Task: estimate the DD-r2SCAN result for Ge on Si's site next to a vacancy of C in 4H-SiC (space group P63mc) (on the hexagonal site of Si and the quasi-cubic site of C, net spin 1 μB at charge -1 and 0 μB at charge -2).
Answer: transition level above valence band (-1/-2) 2.92 eV and transition level below conduction band (-1/-2) 0.59 eV

Q: What does DFT-HSE06 give for the Ca(Al)-Ge(Al) complex in α-Al₂O₃ (space group No. 167) (minimum-energy configuration at every charge state) (remark: not checked against measurements)?
A: The transition level above valence band (+1/0) is 0.70 eV, the pressure coefficient of the transition level's height above the valence band (+1/0) is -4 meV/GPa and the pressure coefficient of the transition level's depth below the conduction band (+1/0) is 56 meV/GPa.

Task: estimate the r2SCAN+rVV10 result for an adatom of N on free-standing monolayer 1T-SnSe2 (remark: the same atoms are lower as another defect; such values missed their lab check).
Answer: transition level above valence band (+2/+1) -0.43 eV, transition level below conduction band (+2/+1) 1.53 eV, transition level relative to the vacuum level (+2/+1) -6.76 eV, transition level above valence band (+1/0) 0.16 eV, transition level below conduction band (+1/0) 0.94 eV and transition level relative to the vacuum level (+1/0) -6.17 eV

Q: What does r2SCAN+rVV10 give for Os substituting for Pd in freestanding pentagonal-structured monolayer PdSe₂ (remark: such values missed their lab check)?
A: The transition level above valence band (+1/0) is -0.26 eV, the transition level below conduction band (+1/0) is 1.87 eV, the transition level relative to the vacuum level (+1/0) is -5.87 eV, the transition level above valence band (0/-1) is 1.25 eV, the transition level below conduction band (0/-1) is 0.36 eV and the transition level relative to the vacuum level (0/-1) is -4.37 eV.

Task: estimate the DD-RSH-CAM result for Rh on Cd's site in wurtzite CdSe (space group P63mc) (remark: spin-orbit coupling matters here, and is left out; less sure for a partly filled d or f shell).
Answer: transition level above valence band (+1/0) 0.13 eV and transition level below conduction band (+1/0) 1.97 eV

Task: estimate the HISS result for the C(O)-P(Si) complex in α-quartz O₂Si (space group No. 154) (N↑ − N↓ equivalent to 1 μB at q = +2 and 2 μB at q = +1, higher-lying local minimum at q = +1) (remark: one charge is never the lowest (negative U); it has rearranged away from the named sites; the pair isn't bound at some charges; this method missed its lab check).
Answer: transition level above valence band (+2/+1) 4.13 eV and transition level below conduction band (+2/+1) 4.84 eV

Q: What does HISS give for the N(O)-Sn(In) complex in GaInO₄Zn (space group No. 10) (cation-ordered cell, In site with 6 O neighbours (mean In–O 2.19 Å), O site with 1 Ga + 3 In neighbours (mean 2.15 Å), total moment 1 μB at q = +1 and 0 μB at q = 0) (remark: the pair isn't bound at some charges; this method missed its lab check)?
A: The transition level above valence band (+1/0) is 1.57 eV and the transition level below conduction band (+1/0) is 2.48 eV.

Task: estimate the DFT-r2SCAN result for one excess W atom in hydrogenated a-Si with 10% H (average of the lowest-energy sites of the cells) (remark: not checked against measurements; a learned potential made the glass; charge or spin leaves the guest in some cells).
Answer: transition level above valence band (+1/0) 0.36 eV

Task: estimate the r2SCAN+rVV10 result for Al_P point defect in unsupported 1L black phosphorus (remark: such values missed their lab check).
Answer: transition level above valence band (0/-1) 1.29 eV, transition level below conduction band (0/-1) -0.26 eV and transition level relative to the vacuum level (0/-1) -3.90 eV

Task: estimate the DFT-HSE06 result for the B(Ga)-Cd(Ga) complex in GaN (minimum-energy configuration at every charge state) (remark: not checked against measurements).
Answer: transition level above valence band (0/-1) 0.64 eV, pressure coefficient of the transition level's height above the valence band (0/-1) -4 meV/GPa and pressure coefficient of the transition level's depth below the conduction band (0/-1) 42 meV/GPa

Q: What does DFT-HSE06 give for Pd on Dy's site in Dy2O3 (space group Ia-3) (on the 8a site with 6 O neighbours at a mean 2.28 Å) (remark: less sure for a partly filled d or f shell; the host's gap may be too narrow)?
A: The transition level above valence band (-2/-3) is 4.30 eV and the transition level below conduction band (-2/-3) is 1.16 eV.

Q: What does rev-vdW-DF2 give for free-standing InSe monolayer with Ti at the Se site (remark: the same atoms are lower as another defect; such values missed their lab check)?
A: The transition level above valence band (+2/+1) is -0.75 eV, the transition level below conduction band (+2/+1) is 2.22 eV, the transition level relative to the vacuum level (+2/+1) is -6.91 eV, the transition level above valence band (+1/0) is 0.43 eV, the transition level below conduction band (+1/0) is 1.04 eV and the transition level relative to the vacuum level (+1/0) is -5.73 eV.

Q: What does r2SCAN+rVV10 give for substitutional Se on the S site in a freestanding puckered GeS monolayer (remark: depends on the cell's size; the carrier is lower when delocalised; such values missed their lab check)?
A: The transition level above valence band (+1/0) is -0.99 eV, the transition level below conduction band (+1/0) is 2.97 eV and the transition level relative to the vacuum level (+1/0) is -6.33 eV.

Task: estimate the DFT-r2SCAN result for an extra La atom in amorphous Al3O3N (mean over cells' lowest sites) (remark: not checked against measurements; a learned potential made the glass).
Answer: transition level above valence band (+3/+1) 2.55 eV

Task: estimate the DD-r2SCAN result for Oᵢ in β-Ga₂O₃ (N↑ − N↓ equivalent to 0 μB at q = 0 and 1 μB at q = -1, higher-lying local minimum at q = 0) (remark: one charge is never the lowest (negative U)).
Answer: transition level above valence band (0/-1) 4.12 eV and transition level below conduction band (0/-1) 1.42 eV

Task: estimate the HSE06 on r2SCAN geometries result for interstitial Ni in amorphous Y₂O₃ (average of the lowest-energy sites of the cells) (remark: not checked against measurements; a learned potential made the glass; an electronic state is unsure).
Answer: transition level above valence band (+1/0) 3.63 eV

Q: What does DD-RSH-CAM give for interstitial Ni in zinc-blende ZnS (space group F-43m) (remark: a lower state may be missing; less sure for a partly filled d or f shell; this method missed its lab check)?
A: The transition level above valence band (+2/+1) is 1.71 eV and the transition level below conduction band (+2/+1) is 2.38 eV.

Q: What does DD-r2SCAN give for Tc(Si) in Si (total magnetization (μB): 1 for q = 0, 0 for q = -1)?
A: The transition level above valence band (0/-1) is 0.44 eV and the transition level below conduction band (0/-1) is 0.71 eV.
When Si (Fd-3m) is measured, the defect level below the conduction band is 0.07 eV (for Tc, acceptor).

Q: What does rev-vdW-DF2 give for an adatom of H on free-standing monolayer TiS3 (remark: a carrier spreads over the cell; the same atoms are lower as another defect; such values missed their lab check)?
A: The transition level above valence band (0/-1) is 0.48 eV, the transition level below conduction band (0/-1) is -0.18 eV and the transition level relative to the vacuum level (0/-1) is -5.10 eV.

Task: estimate the DD-PBE0 on r2SCAN geometries result for an extra Rh atom in amorphous MgSiO3 (mean over cells' lowest sites) (remark: not checked against measurements; a learned potential made the glass).
Answer: transition level above valence band (+3/+2) 2.67 eV, transition level above valence band (+2/+1) 3.24 eV, transition level above valence band (+1/0) 5.14 eV and transition level above valence band (0/-1) 5.42 eV

Q: What does DD-RSH-CAM give for O(Te) in CdMg₃Te₄ (space group No. 215) (alloy with an ordered atomic arrangement) (remark: spin-orbit coupling matters here, and is left out; a charge may not be stable)?
A: The transition level above valence band (+1/0) is 0.11 eV, the transition level below conduction band (+1/0) is 3.24 eV, the transition level above valence band (0/-1) is 2.94 eV, the transition level below conduction band (0/-1) is 0.42 eV, the transition level above valence band (-1/-2) is 2.99 eV and the transition level below conduction band (-1/-2) is 0.37 eV.

Task: estimate the DD-r2SCAN result for the Mg(Hf)-Ta(Hf) complex in HfO₂ (space group No. 29) (minimum-energy configuration at every charge state) (remark: its two charges lie on unlike sites or axes; not checked against measurements).
Answer: transition level above valence band (-1/-2) 5.40 eV, pressure coefficient of the transition level's height above the valence band (-1/-2) 21 meV/GPa and pressure coefficient of the transition level's depth below the conduction band (-1/-2) -10 meV/GPa

Task: estimate the DFT-HSE06 result for B(Se) in MgSe₄Zn₃ (space group No. 215) (alloy with an ordered atomic arrangement) (remark: the host's gap may be too narrow).
Answer: transition level above valence band (+3/+2) 0.95 eV, transition level below conduction band (+3/+2) 1.69 eV, transition level above valence band (+2/0) 1.02 eV, transition level below conduction band (+2/0) 1.61 eV, transition level above valence band (0/-1) 1.31 eV and transition level below conduction band (0/-1) 1.33 eV

Task: estimate the PBEsol on r2SCAN geometries result for an extra Rh atom in amorphous Na2Si2O5 (mean over cells' lowest sites) (remark: not checked against measurements; a learned potential made the glass; an electronic state is unsure).
Answer: transition level above valence band (+2/+1) 1.38 eV

Task: estimate the DD-RSH-CAM result for Sr(Al) in Al₄AsSb₃ (space group No. 215) (alloy with an ordered atomic arrangement) (remark: spin-orbit coupling matters here, and is left out; this method missed its lab check).
Answer: transition level above valence band (0/-1) 0.48 eV and transition level below conduction band (0/-1) 0.99 eV

Task: estimate the DD-r2SCAN result for interstitial H next to interstitial O in bixbyite In2O3 (space group Ia-3) (net spin 1 μB at charge 0 and 0 μB at charge -1) (remark: one charge is never the lowest (negative U)).
Answer: transition level above valence band (0/-1) 2.15 eV and transition level below conduction band (0/-1) 1.37 eV

Q: What does DFT-HSE06 give for Mn(Zr) in tetragonal O₂Zr (remark: less sure for a partly filled d or f shell; a charge may not be stable; the host's gap may be too narrow; this method missed its lab check)?
A: The transition level above valence band (+3/+2) is 0.12 eV.

Task: estimate the DD-r2SCAN result for the Sc(Al)-V(Al) complex in AlN (N↑ − N↓ equivalent to 2 μB at q = +1 and 3 μB at q = 0, higher-lying local minimum at q = 0) (remark: the spin is unsure; may be a broken-symmetry spin state; the pair isn't bound at some charges).
Answer: transition level above valence band (+1/0) 1.58 eV and transition level below conduction band (+1/0) 5.07 eV

Q: What does r2SCAN with HSE06 band edges give for Wᵢ in MgSe₈Zn₇ (space group No. 216) (alloy with an ordered atomic arrangement) (remark: a lower state may be missing; spin-orbit coupling matters here, and is left out; less sure for a partly filled d or f shell; the host's gap may be too narrow)?
A: The transition level above valence band (+2/+1) is 1.52 eV, the transition level below conduction band (+2/+1) is 0.97 eV, the transition level above valence band (+1/0) is 2.25 eV and the transition level below conduction band (+1/0) is 0.25 eV.

Q: What does DFT-HSE06 give for Zr on Ga's site in Ga3AlP4 (space group P-43m) (an ordered alloy) (remark: less sure for a partly filled d or f shell; this method missed its lab check)?
A: The transition level above valence band (+1/0) is 1.40 eV and the transition level below conduction band (+1/0) is 0.88 eV.

Q: What does DD-r2SCAN give for interstitial In in zinc-blende InP (space group F-43m) (net spin 1 μB at charge +2 and 0 μB at charge +1)?
A: The transition level above valence band (+2/+1) is 0.89 eV and the transition level below conduction band (+2/+1) is 0.59 eV.

Task: estimate the DD-RSH-CAM result for Ni(Al) in Al₃InP₄ (space group No. 215) (alloy with an ordered atomic arrangement) (remark: less sure for a partly filled d or f shell; this method missed its lab check).
Answer: transition level above valence band (0/-1) 0.38 eV and transition level below conduction band (0/-1) 2.17 eV